DFT results

Crystal & Symmetry & Case & Theory & Remark & Initial-state Sc 2p binding-energy shift from the perfect crystal (one atom 3.8 Å from the defect's centre) [eV] \\
\hline
cubic Sc2O3 & Ia-3, #206 & Zr substituting for Sc (Zr(Sc)), net charge -1, at the Sc lattice position having 6 O atoms 2.08 to 2.16 Å away & r²SCAN & such values missed their lab check, which had only other elements & -0.38 \\